Simulation summary

With RPBE on rescaled rev-vdW-DF2 geometries, we obtain for Ir in place of one Si atom in the top plane of the Si/Ti-terminated C54-TiSi2(131) surface (axes a < b < c) (remark: the same calculation in rev-vdW-DF2 missed its lab check on pure metals; metastable, as a structure with a displaced host atom lies lower) an Ir_Si defect formation energy with chemical potentials from solid Ir and solid Si of 0.45 eV and a segregation energy relative to the equivalent site 4.6 Å below the surface (negative if this site is favored) of -0.46 eV.

Calculations on the C_N-V_N associate in β-Si3N4 in P6_3/m, hexagonal (3-fold Si-coordinated N site (mean distance 1.73 Å) and 3-fold Si-coordinated N site (mean distance 1.74 Å), total magnetic moment 1 μB for q = +1 and 0 μB for q = 0, metastable configuration for q = +1) with DD-r2SCAN (remark: one charge is never the lowest (negative U); such values missed their lab check) yield a relaxation energy in charge state +1, from the equilibrium geometry of charge state 0 of 1.04 eV and a relaxation energy in charge state 0, from the equilibrium geometry of charge state +1 of 1.11 eV.

With HSE06 on r2SCAN geometries, we obtain for an O atom (bonded to 2 In and 1 Ga; 2.91 Å from the defect) at interstitial H (charge -1; as H on metal; nearest metals Ga at 1.6 Å, In at 2.3 Å, Zn at 2.7 Å, In at 2.8 Å and In at 3.3 Å) in amorphous indium gallium zinc oxide with an atomic ratio of In:Ga:Zn = 3:2:1 (remark: such values missed their lab check; a learned potential made the glass; usually not the lowest form at this charge; the sign means little, as η is near 1) a ¹⁷O C_Q of 4.87 MHz.

With r2SCAN+rVV10, we obtain for NH2/AlN(10-10) with Al–F capping on every top Al and N–H capping on every top N (intact molecule, surface coverage 1.08 nm^-2) a d_min(H···N) for N-H···N hydrogen bonds donated by the surface of 2.21 Å and a largest change in nitrogen-hydrogen bond length on adsorption of -0.002 Å.

Calculations on an O atom (neighbours Ga at 1.84 Å (which has 4 O), Ga at 1.86 Å (4 O), Zn at 2.02 Å (4 O)) in amorphous Ga-Zn-O with Ga:Zn = 1:1 (pristine, quenched model 2, 1 eV broadening, energies calibrated against the measured ZnO peak) with LAK with a full core hole on r2SCAN geometries (remark: such values missed their lab check; a learned potential made the glass) yield an O K-edge absorption onset at a cross section of 0.25 Mb of 532.65 eV, an absorption-weighted mean photon energy ⟨E⟩ at the O K edge from 528 to 548 eV of 538.48 eV, a photon energy of the 1st of 3 absorption maxima at the oxygen K edge of 534.9 eV, a position of the 2nd of 3 oxygen K-edge absorption peaks of 536.6 eV and an energy of the 3rd of 3 absorption maxima at the oxygen K edge of 546.0 eV.

With r2SCAN molecular dynamics, we obtain for the recoil ejection of MoCl from the surface of initially bare Mo(100), then modified (added Cl: 5.1 per nm²) (kick along the outward normal to the group MoCl as a whole with ligands that it shared with its neighbours, which has 9 Mo-Mo and 1 Cl-Mo bonds to the surface and whose Mo lies 2.12 Å below the highest atom, 0.79 nm² cell at 0 K, one trajectory after a recoil of 8.187 eV) a change in potential energy ΔU at t = 15.91 fs of 1.32 eV, a change in potential energy ΔU at t = 33.62 fs of 2.99 eV, a change in potential energy ΔU at t = 53.78 fs of 4.19 eV, a change in potential energy ΔU at t = 76.45 fs of 5.07 eV, a change in potential energy ΔU at t = 105.03 fs of 5.84 eV and a change in potential energy ΔU at t = 135.85 fs of 6.25 eV.

With HSE06 + one-dimensional multiphonon theory, we obtain for La_Al in alpha-Al2O3 in R-3c, rhombohedral (M_tot = 1 μ_B at q = +1, M_tot = 0 μ_B at q = 0) (remark: the carrier changes its orbital on the way; from an extrapolated curve; near or past the s-wave limit, so it only shows fast capture; such values missed their lab check badly, and real capture can be far faster) a direct MPE hole capture cross section at 300 K (initial charge 0) of 3.3e-14 cm², a direct MPE hole capture cross section at 150 K (initial charge 0) of 4.9e-14 cm², a direct MPE hole capture cross section at 450 K (initial charge 0) of 2.5e-14 cm², a nonradiative hole capture coefficient at 300 K, direct multiphonon emission, for a centre initially in charge state 0 of 2.6e-07 cm³/s and an E_a of the hole-capture cross-section σ_p(T) around 300 K (initial charge state q = 0) of -0.02 eV.

Calculations on Al on Zr's site next to interstitial H in HfZrO4 in Pc (net spin 0 μB at charge 0 and 1 μB at charge -1) with HISS (remark: one charge is never the lowest (negative U); such values missed their lab check) yield a vertical defect-to-conduction-band transition energy, initial charge -1 of 1.55 eV.

Calculations on the In_Ga-O_i associate in monoclinic Ga2O3 (ground-state configuration in each charge state) with HSE06 (remark: the pair may not be bound; not checked against measurements) yield a charge-state +1 relaxation volume, Fermi level pinned to the valence band edge of 16.6 Å^3 and a relaxation volume in charge state +1 with the Fermi level at the conduction band minimum of 24.0 Å^3.

With RPBE//r2SCAN+rVV10, we obtain for a neutral Ge atom on Ga's site in GaAs(001)-β2(2×4), clean (2.55 nm² surface cell) (remark: r2SCAN+rVV10 missed its lab check; includes a rearrangement of the surface) a segregation energy from layer 6 to a fourfold site in layer 2, negative if favored of -0.27 eV and a ΔE_seg (L6 → L4), <0 favourable of -0.18 eV.

Calculations on an O atom (neighbours Ga at 1.88 Å (which has 4 O), In at 2.12 Å (5 O), In at 2.24 Å (6 O), In at 2.65 Å (6 O)) in amorphous In-Ga-Zn oxide (In:Ga:Zn = 2:1:1) (defect-free, quenched sample 6, 1 eV broadening, energy scale calibrated to ZnO's measured peak) with r2SCAN with a full core hole (remark: not checked against measurements; a learned potential made the glass) yield an O K-edge absorption cross section at the 1st of 4 peaks of 1.07 Mb, a σ_peak (O K-edge, 2nd of 4 peaks) of 0.96 Mb, an O K-edge absorption cross section at the 3rd of 4 peaks of 0.35 Mb and an O K-edge XAS intensity at the top of peak 4 of 4 (as a cross section) of 0.41 Mb.

Calculations on the reaction N-TaCl4* + NH2 → N-TaCl3(NH2)* + Cl (ligand's substitution by a radical; following N-H* + TaCl5 → N-TaCl4* + HCl; the grafted Ta is bonded to one N of the surface) on θ-phase TaN(0001) with one monolayer of NH occupying the lattice sites of the next N layer (0.89 nm² surface cell) with RPBE//r2SCAN+rVV10 (remark: not checked against measurements; its electronic state is in doubt) yield an energy of adsorption before reaction, with negative values for bound states of -0.73 eV, an energy of reaction between isolated reactants and isolated products of 0.39 eV, a pre-desorption reaction energy, from separated reactants to adsorbed products of -1.24 eV and an energy required to desorb the gaseous product of 1.62 eV.

Calculations on Mn in place of Al at the Al3Sc(111) / TaN(0001) (WC-type, N-terminated) coincidence interface (substituting on the most open Al site, one solute atom per 0.87 nm², matched at 1:4 surface cells, rotated by 0°, TaN strained by -1.6% and -1.6%) with r2SCAN (remark: not checked against measurements; an idealized interface, with no sites tried inside the TaN) yield an E_seg relative to a substitutional site in bulk Al3Sc (negative if bound) of -0.03 eV.

With HSE06 on r2SCAN geometries, we obtain for a Zn atom (bonded to 4 O; 3.40 Å from the defect) at an O vacancy holding one H (charge +1; as H on metal; the missing O was bonded to 2 Ga and 2 Zn; nearest metals Ga at 1.8 Å, Ga at 1.9 Å, Zn at 2.5 Å, Zn at 2.7 Å and Zn at 3.3 Å) in amorphous indium gallium zinc oxide with an atomic ratio of In:Ga:Zn = 1:1:4 (remark: such values missed their lab check; a learned potential made the glass; includes a lasting rearrangement of the glass) a ⁶⁷Zn quadrupolar coupling constant C_Q of 14.0 MHz.

Calculations on the Au_Si-In_Si associate in Si (ground-state configuration in each charge state) with DD-r2SCAN yield a min eig(P_ij), elastic dipole tensor, q = -1, E_F − E_VBM = 0 (positive for expansion) of -0.8 eV, a second-largest principal value of the elastic dipole tensor P_ij at q = -1 with the Fermi level at the valence band edge (positive sign for expansion) of 9.0 eV and a maximum eigenvalue of the elastic dipole tensor P_ij for q = -1 and E_F = E_VBM (positive = expansive) of 17.4 eV.

With harmonic transition-state theory on rev-vdW-DF2, we obtain for the elementary step N2H4* → NH2NH* + H* on C2H5-covered Ru(10-15) with 5.9 preadsorbed C2H5 per nm² (surface cell area 1.35 nm²) (remark: this method missed its lab check on clean surfaces' barriers; the layer has a lower arrangement that the search missed; the barrier may be too high, as the path starts above the reactants' lowest state; the search may have missed a lower arrangement of the layer) a log10(k_f/s⁻¹) at 200 °C of 5.8, a log10(k_f/s⁻¹) at 300 °C of 6.9 and a log10(k_f/s⁻¹) at 400 °C of 7.7.

Calculations on the reaction ScI* + 2 F* → Sc vacancy + ScF2I(g) at a top Sc atom (originally bonded to 6 F) on ScF3 (100) facet at its site of sixfold coordination (1.62 nm² surface cell) with r2SCAN+rVV10 (remark: not checked against measurements; includes a rearrangement of the surface; the vacancy's form may be peculiar to r2SCAN+rVV10) yield an etch product desorption energy of 4.74 eV.

Calculations on the Ta_Hf-Y_Hf associate in ferroelectric orthorhombic HfO2 (charge +1, spin 1/2, about C1 symmetry, nucleus: Hf with 7 O at 2.08 to 2.25 Å, 2.11 Å from the atom with the most spin) with HSE06 (remark: the electron may be partly the host's own) yield a Voronoi spin population of the atom of -0.011 electrons, a s-projected spin magnetization within the atom's PAW sphere of -0.001 electrons, a p-projected spin magnetization within the atom's PAW sphere of -0.001 electrons and an atomic d spin population ρ_d (PAW sphere) of -0.010 electrons.

With ωB97X-D3(BJ), we obtain for the gas-phase addition Mo((CH3)3CN)2Cl2 + CH3OH → Mo((CH3)3CNH)((CH3)3CN)(CH3O)Cl2 a Hirshfeld atomic charge q(Mo) in the product of 0.78 e.

With r2SCAN+rVV10, we obtain for the etch step (*C)3Si(OH) + H2O(g) → (*C)2Si(OH)2 + *CH (H2O breaking the Si-C back bond) on 4H-SiC(0001), with one H on each top Si atom (0.98 nm² cell) (remark: on the hexagonally stacked one of this polytype's two terraces; charges from the smooth valence density) a Σq_Bader (gas-derived atoms, TS) of -0.23 e and a combined Bader charge of the atoms originally in the gas phase, with the products still adsorbed of -0.89 e.

With G0W0@ωB97X-D3(BJ)//ωB97X-D3(BJ), we obtain for gaseous SiF2(NH3) (name: amminedifluorosilicon) an ionisation energy of occupied level 1, counted from the highest, degenerate levels grouped of 8.8 eV, an ionisation energy of occupied level 2, counted from the highest, degenerate levels grouped of 13.8 eV, an ionisation energy of occupied level 3, counted from the highest, degenerate levels grouped of 14.1 eV, an ionisation energy of occupied level 4, counted from the highest, degenerate levels grouped of 14.5 eV, an ionisation energy of occupied level 5, counted from the highest, degenerate levels grouped of 15.4 eV and an ionisation energy of occupied level 6, counted from the highest, degenerate levels grouped of 15.9 eV.

With r2SCAN with semicore states, we obtain for an O atom (bonded to 2 Ga and 2 Zn at 1.94 to 2.04 Å) in amorphous Ga-Zn-O with Ga:Zn = 2:1 (quenched structure 8, no defects) (remark: such values missed their lab check; a learned potential made the glass) a ¹⁷O C_Q of -2.21 MHz.

With DD-r2SCAN, we obtain for Na on Zn's site next to a vacancy of O in wurtzite ZnO in P63mc (net spin 1 μB at charge 0 and 0 μB at charge -1) (remark: one charge is never the lowest (negative U)) a configuration-coordinate difference ΔQ between the q = 0 and q = -1 equilibrium geometries of 5.57 amu^½ Å and a ΔR_max between charge states 0 and -1 of 0.42 Å.

With HSE06 on r2SCAN+rVV10 geometries, we obtain for HfO2 (polar orthorhombic Pca2₁) doped with La on 6.25% of the cation sublattice and charge-balanced by vacancies on 1.56% of O sites (uniform cation-plane-crossing switching path through Pbcm (oxygen crosses), (111) film, ε_biax = 0%, one quasirandom Hf30La2O63 cell) (remark: not checked against measurements) an energy barrier to polarisation reversal, ΔE_b of 178.2 meV per formula unit.

With LAK on r2SCAN geometries, we obtain for a Ga atom (bonded to 4 O; 3.26 Å from the defect) at an O vacancy holding one H (charge +1; as H on metal; the missing O was bonded to 1 In, 1 Ga and 2 Zn; nearest metals Zn at 1.9 Å, Zn at 1.9 Å, In at 2.2 Å, Ga at 2.5 Å and Ga at 3.6 Å) in amorphous indium gallium zinc oxide with an atomic ratio of In:Ga:Zn = 1:4:1 (remark: such values missed their lab check; a learned potential made the glass) a ⁷¹Ga quadrupole coupling C_Q (eQV_zz/h) of -5.8 MHz.

With a mean-field microkinetic model on RPBE//rev-vdW-DF2 (worse than guessing on published processes), we obtain for thermal ALD of NiSi on Ni/Si-terminated NiSi(010) (axes b < a < c) from Ni(iPr-amd)2, then Si2Cl6, then H2 (doses: 10 Pa for 2 s then 100 Pa for 10 s then 100 Pa for 10 s, with 5 s purges, iPr-amd: N,N'-diisopropylacetamidinate) (remark: this model missed its lab check; may include a sideways shift of the top layer, which this method favours; growth from the precursor alone may be false; the precursor already loosens a ligand as it lands; the model has no sink for the precursor's carbon, so any that stays limits growth; saturation is unsure, as dense layers rebuild the surface; no growth of NiSi; that may be false, as this functional puts deposition too far uphill) a net number of Ni atoms deposited per unit area per cycle at 100 °C of 0.00 atoms/nm², a net number of Si atoms deposited per unit area per cycle at 100 °C of 0.00 atoms/nm², a net number of Ni atoms deposited per unit area per cycle at 200 °C of 0.00 atoms/nm², a net number of Si atoms deposited per unit area per cycle at 200 °C of 0.00 atoms/nm², a net number of Ni atoms deposited per unit area per cycle at 300 °C of 0.00 atoms/nm² and a net number of Si atoms deposited per unit area per cycle at 300 °C of 0.00 atoms/nm².

With r2SCAN+rVV10 on rescaled rev-vdW-DF2 geometries, we obtain for inward S diffusion at Pd(111) (1.7 S/nm², most stable site at depth ≤ 2.15 Å → most stable site at 2.15–4.3 Å depth) (remark: not checked against measurements; a host atom moved far off its site; the saddle leads to a state with a displaced host atom) an overall classical barrier height (ZPE excluded) of 1.68 eV.

With HSE06+D3(BJ), we obtain for an interstitial H defect in the near-interface region of an amorphous SiO2/monolayer MoS2 stack (at a depth of 0.4 Å inside the single-layer MoS2 measured from interface 2, with 1 O bond(s) in the +1 charge state and 1 S bond(s) in the -1 charge state) (remark: one site in one model; not converged with the cell's size; this method missed its lab check) an ε_vert(0 → -1) − E_VBM(monolayer MoS2) of 2.16 eV, an E_relax after vertical transition (0 → -1) of 0.36 eV, an ε_vert(-1 → 0) − E_VBM(monolayer MoS2) of 1.54 eV, an E_relax after vertical transition (-1 → 0) of 0.25 eV and a configuration-coordinate difference ΔQ between the 0 and -1 charge states of 3.0 amu^½ Å.

Calculations on a rearranged form of bare monoclinic ZrO2(001), after replacing 0.9 O per nm² by S (1.07 nm² surface cell) with RPBE//r2SCAN+rVV10 yield a vacuum potential energy step change from the unmodified surface, relative to the deep-slab potential of 0.12 eV.

With r2SCAN + T-matrix and Boltzmann transport, we obtain for F_i in zinc blende GeSi in F-43m, cubic (ordered model, q = +1, n_def = 1×10²⁰ cm⁻³, T = 300 K, BTE-RTA without phonon-carrier scattering) (remark: this method missed its lab check on dopants that give free carriers; the real, disordered material conducts heat much less well; rough, as an atom is too loosely held to be harmonic; its structure depends on the supercell's size) a phonon frequency at 50% cumulative lattice thermal conductivity of 2.0 THz and a cutoff phonon mean free path for 50% accumulation of κ_lat of 420 nm.

Calculations on N on P's site next to interstitial H in zinc-blende InP in F-43m (charge +1, C3v symmetry, local vibrational mode: the highest of 4, mainly a stretch of N-H) with RPBE at r2SCAN's lattice yield a harmonic mode frequency ω (64-site supercell, Brillouin zone sampled at one point) of 3286 cm-1.

With rev-vdW-DF2, we obtain for the band of the antisymmetric Mo-F stretch of F bonded to Ir and Mo (one mode per cell) at the reacting site after the step MoF6 → MoF5* + F* on bare Ir(111) surface (cell area 1.0 nm²) (remark: the product may have lower forms) an average length of the stretching bonds of 2.145 Å.